First-principles data

MoReS4, sheet, -0.5% uniaxial strain along a shortest lattice vector by GGA-PBEsol (remark: without LO-TO splitting) → highest optical phonon frequency at Γ 415 1/cm